Simulation summary

* Ti3Mo4C7 (space group R3m), (10-14) surface: r²SCAN surface energy 3.10 J/m2
* BO (space group Immm): HSE calculated band gap 4.48 eV
* NaN3H (space group P1): HSEsol net moment 0.00 μB/atom
* Ba4AgHgSnSb (space group P4/mmm): r²SCAN+rVV10 energy of formation -0.81 eV/atom
* CdZnP4 (space group P41): r²SCAN, on the structure from HSEsol electronic permittivity in r2SCAN 9.01
* BaGe2PN5 (space group Pna21): r²SCAN+rVV10 energy of formation -0.69 eV/atom
* K5Cu3O4 (space group P-1): r²SCAN+U net moment 0.00 μB/atom
* Sr2La (space group P4/nmm), spin-orbit: if heavy: anisotropic Eliashberg theory in r²SCAN superconducting temperature by anisotropic Eliashberg theory in r2SCAN, with any correction for spin-orbit coupling 1.0 K
* orthorhombic WO2: r²SCAN+U calculated band gap 1.48 eV
* HgCdSnS4 (space group Imma): r²SCAN+rVV10 bulk modulus 70 GPa
* NbV2 (space group Fd-3m): r²SCAN density 7.14 g/cm³, energy above competing phases 14 meV/atom, cohesive energy 5.28 eV/atom, states at Fermi level 1.73 per eV per atom
* RbSnBi (space group C2221): r²SCANh volume 39.6 Å³/atom
* LiAg3Mn2O6 (space group C2/m), temperature: 300, grain: 50: Boltzmann equation in PET-OMat, on a structure that the potential relaxed and DFT didn't mean lattice thermal conductivity in grains of 50 nm at 300 K by the Boltzmann equation in a learned potential 8.04 W/(m K)
* Rb7NbBi2Sb2 (space group P21): HSE calculated band gap 1.35 eV
* Ta3B8 (space group P6/mmm), spin-orbit: if heavy: Ziman's formula (on r²SCAN's electron-phonon coupling, with PBEsol's spin-orbit correction) rise of the phonon-limited resistivity with temperature at 300 K in r2SCAN, with any correction for spin-orbit coupling 0.478 % per K
* LaPt2B2C (space group I4/mmm): r²SCAN bulk modulus 201 GPa
* Ir4Si3As (013) surface (space group Pm): r²SCAN surface energy 1.91 J/m2
* Li4CuZn2Ge2C6 (space group P-3m1): r²SCAN volume 13.0 Å³/atom
* Co4Ni4Pt (space group I4/mmm): r²SCAN net moment 1.19 μB/atom
* CaRuIr (101) surface (space group Imma): r²SCAN work function 2.69 eV
* Sn4PS2Cl (space group C2): r²SCAN+rVV10 volume 25.5 Å³/atom
* CmFeB (space group P4/nmm): r²SCAN density 10.77 g/cm³, energy above competing phases 69 meV/atom, cohesive energy 5.09 eV/atom, states at Fermi level 0.68 per eV per atom
* SiTe (space group Cmc21): r²SCAN+D4 lattice thermal conductivity along a at 300 K by the Boltzmann equation in r2SCAN 13.60 W/(m K), lattice thermal conductivity along b at 300 K by the Boltzmann equation in r2SCAN 1.34 W/(m K), lattice thermal conductivity along c at 300 K by the Boltzmann equation in r2SCAN 14.19 W/(m K), share of the heat-carrying phonons' scattering that is by four-phonon collisions at 300 K by the Boltzmann equation in r2SCAN 10.0 %, free path beyond which half of the heat is carried at 300 K by the Boltzmann equation in r2SCAN 28.4 nm, mean lattice thermal conductivity with one isotope of each element at 300 K by the Boltzmann equation in r2SCAN 10.19 W/(m K)
* Zn3Be2S5 (10-2) surface (space group Cm): r²SCAN surface energy 0.61 J/m2
* CTe2 (021) surface (space group Cmce): r²SCAN+rVV10 surface energy 0.19 J/m2
* Sr2EuMgSi2O8 (space group P-3): r²SCAN density 4.99 g/cm³, energy above competing phases 12 meV/atom, cohesive energy 6.05 eV/atom
* BeTe (301) surface (space group P42/mnm): r²SCAN surface energy 0.34 J/m2
* Sb2TeSe2 (space group Pnma), temperature: 600, bands: hse06, carriers: electrons, doping: 19: AMSET without the carriers' screening of phonons (r²SCAN's bands fitted to HSE06's, with spin-orbit coupling) Seebeck coefficient with 10¹⁹ electrons per cm³ at 600 K by AMSET -395 μV/K, peak power factor with electrons at 600 K by AMSET along the best axis 22.9 μW/(cm K²), ratio of the best axis's peak power factor with electrons at 600 K by AMSET to the worst axis's at that doping 5.3, peak figure of merit with electrons at 600 K for an assumed lattice 0.54
* TiZnSb2 (103) surface (space group I-42d): r²SCAN (remark: perhaps lowered by a distortion) surface energy 0.16 J/m2
* Cd2SeS (space group Pmc21): r²SCAN volume 27.1 Å³/atom
* clinopyroxene ZnSiO3 (space group C2/c): r²SCAN lattice thermal conductivity along a at 300 K by the Boltzmann equation in r2SCAN 2.21 W/(m K), lattice thermal conductivity along b at 300 K by the Boltzmann equation in r2SCAN 2.19 W/(m K), lattice thermal conductivity along c at 300 K by the Boltzmann equation in r2SCAN 4.92 W/(m K), free path beyond which half of the heat is carried at 300 K by the Boltzmann equation in r2SCAN 6.8 nm, mean lattice thermal conductivity with one isotope of each element at 300 K by the Boltzmann equation in r2SCAN 3.34 W/(m K), share of the heat-carrying phonons' scattering that is by four-phonon collisions at 300 K by the Boltzmann equation in r2SCAN 17.3 %
* SrAg4In8 (space group I4/mmm): r²SCAN net moment 0.00 μB/atom